compound & symmetry & system & functional & ω at 50% κ_ph accumulation [cm^-1] & ω at 90% κ_ph accumulation [cm^-1] \\
\hline
tetragonal Bi2HoO4Cl & #123 & absolute temperature 600 K & r2SCAN & 61 & 334 \\
trigonal SnMgTeO6 & #163 & absolute temperature 300 K & r2SCAN & 83 & 192 \\
Sm2SnS5 & Pbam & at 600 K & r2SCAN & 60 & 143 \\
monoclinic Ni2Rb2TeO6 & #12 & absolute temperature 600 K & r²SCAN+U & 76 & 222 \\
orthorhombic CrY2SbO7 & #74 & absolute temperature 600 K & r²SCAN+U & 77 & 345 \\
K2S2 & P-62m & at 300 K & r²SCAN+rVV10 & 49 & 113 \\
CaMnTi2O6 & P42mc & at 300 K & r²SCAN+U & 76 & 273 \\
ν-dysprosium borate & - & absolute temperature 300 K & r2SCAN & 61 & 171 \\
orthorhombic SnAl2O4 & #40 & absolute temperature 600 K & r2SCAN & 57 & 394 \\
Zn2SnGeP4 & I-4 & at 600 K & r2SCAN & 53 & 91 \\
rhombohedral AlGeS & #166 & absolute temperature 300 K & r²SCAN+rVV10 & 67 & 169 \\
monoclinic Ga2BaAs2 & #14 & absolute temperature 300 K & r²SCAN+rVV10 & 34 & 83 \\
monoclinic WCa2O5 & #5 & absolute temperature 600 K & r2SCAN & 56 & 383 \\
rhombohedral CrGeSe3 & #148 & absolute temperature 600 K & r²SCAN+rVV10 & 47 & 80 \\
tetragonal MoNbSnO6 & #102 & absolute temperature 600 K & r²SCAN+U & 78 & 216 \\
β-tellurium dioxide & #61 & absolute temperature 300 K & r²SCAN+rVV10 & 46 & 185 \\
monoclinic Cr2Ag2SbS6 & #12 & absolute temperature 600 K & r2SCAN & 72 & 162 \\
monoclinic CuSrBaO3 & #12 & absolute temperature 300 K & r2SCAN & 54 & 199 \\
monoclinic Al2BaTeO6 & #15 & absolute temperature 300 K & r2SCAN & 53 & 271 \\
tetragonal BeCN2 & #122 & absolute temperature 300 K & r2SCAN & 126 & 294 \\
trigonal SnInSe & #164 & absolute temperature 600 K & r²SCAN+rVV10 & 34 & 68 \\
lacroixite (NaAlPO4F) & - & absolute temperature 600 K & r2SCAN & 147 & 483 \\
LuGaO3 & P63cm & at 600 K & r2SCAN & 55 & 136 \\
tetragonal GaInZnTe4 & #82 & absolute temperature 300 K & r²SCAN+rVV10 & 29 & 58 \\
triclinic NaFe2HP2O8 & #2 & absolute temperature 300 K & r²SCAN+U & 38 & 130 \\
Rb2NiF6 & Fm-3m & at 300 K & r²SCAN+U & 46 & 82 \\
triclinic MnPO4F & #2 & absolute temperature 300 K & r²SCAN+U & 89 & 251 \\
tetragonal GdKTe4 & #125 & absolute temperature 300 K & r²SCAN+rVV10 & 37 & 82 \\
Na2PdP2O7 & C2/c & at 300 K & r2SCAN & 45 & 191 \\
orthorhombic PtSrO3 & #63 & absolute temperature 600 K & r2SCAN & 101 & 249 \\
rhombohedral HfIn2MgO6 & #146 & absolute temperature 600 K & r2SCAN & 56 & 129 \\
orthorhombic ScFeMgO4 & #74 & absolute temperature 300 K & r²SCAN+U & 88 & 221 \\